Calculated properties

DFT (PBEsol) run on ZrCuPdAl (F-43m) finished: electronic DOS in a window of about ±0.2 eV centered on the Fermi energy = 0.410 states/eV per atom, mean magnitude of the group velocity on the Fermi surface = 4.358 10⁵ m/s, Voigt–Reuss–Hill shear modulus = 36.04 GPa, VRH Young's modulus = 100.3 GPa, Drude ħω_p (rms average over x, y and z) = 3.734 eV, mean ρ0 × λ over crystal directions = 17.13 10⁻¹⁶ Ω m²
BEEF-vdW run on BaCaIrAgN (Imma), +1% biaxial strain in the (001) plane finished: electronic DOS in a window of about ±0.2 eV centered on the Fermi energy = 0.441 states/eV per atom, energy difference ΔE with respect to the unstrained lattice = 2.481 meV/atom, average of the two in-plane principal stresses (tension taken as positive) = 1.711 GPa
hybrid DFT (HSE06) run on In (I4/mmm) finished: electronic DOS in a window of about ±0.2 eV centered on the Fermi energy = 0.375 states/eV per atom, mean magnitude of the group velocity on the Fermi surface = 17.66 10⁵ m/s
DFT (PBEsol) run on V₂CSn (P6₃/mmc), in the V₂CGe lattice finished: electronic DOS in a window of about ±0.2 eV centered on the Fermi energy = 0.602 states/eV per atom
N12 run on LuIr (P6₃/mmc), under uniaxial strain of -1.2% in the [0001] direction finished: electronic DOS in a window of about ±0.2 eV centered on the Fermi energy = 1.010 states/eV per atom, mean magnitude of the group velocity on the Fermi surface = 3.630 10⁵ m/s, energy difference ΔE with respect to the unstrained lattice = 0.533 meV/atom, uniaxial normal stress (compression negative) = -1.154 GPa
HSE12 run on Li₇P (Fm3̄m) finished: electronic DOS in a window of about ±0.2 eV centered on the Fermi energy = 0.307 states/eV per atom
rev-vdW-DF2 run on ScTi₂RuN (I4/mcm) finished: electronic DOS in a window of about ±0.2 eV centered on the Fermi energy = 0.942 states/eV per atom
HSEsol run on VSb₂ (I4/mcm), in the FeSb₂ lattice finished: electronic DOS in a window of about ±0.2 eV centered on the Fermi energy = 0.471 states/eV per atom
HSEsol run on Hf₂CoN (Cmcm), under uniaxial strain of -2.4% in the [010] direction finished: electronic DOS in a window of about ±0.2 eV centered on the Fermi energy = 0.326 states/eV per atom, energy difference ΔE with respect to the unstrained lattice = 7.060 meV/atom, uniaxial normal stress (compression negative) = -7.186 GPa
hybrid DFT (HSE06) run on SrIrZn₂ (R3m), ε_biax = -4.5% in the (0001) plane, all other strains zero finished: electronic DOS in a window of about ±0.2 eV centered on the Fermi energy = 0.274 states/eV per atom, mean magnitude of the group velocity on the Fermi surface = 5.698 10⁵ m/s, energy difference ΔE with respect to the unstrained lattice = 68.64 meV/atom, average of the two in-plane principal stresses (tension taken as positive) = -11.59 GPa
DFT (r2SCAN) run on ZnInCd₃ (Cm), in the ZnInGa₃ lattice finished: electronic DOS in a window of about ±0.2 eV centered on the Fermi energy = 0.386 states/eV per atom
DFT (r2SCAN) run on fluorite-type CoSi2 (Fm-3m), -1% biaxial strain in the (111) plane finished: electronic DOS in a window of about ±0.2 eV centered on the Fermi energy = 0.322 states/eV per atom, mean magnitude of the group velocity on the Fermi surface = 7.818 10⁵ m/s, Drude ħω_p (rms average over x, y and z) = 6.615 eV, basal-plane Drude plasma energy ħω_p = 6.646 eV, c-axis Drude plasma frequency = 6.553 eV, mean ρ0 × λ over crystal directions = 9.262 10⁻¹⁶ Ω m² [observed: unstrained CoSi2 (Fm-3m): plasma energy = 5.8 eV (optical)]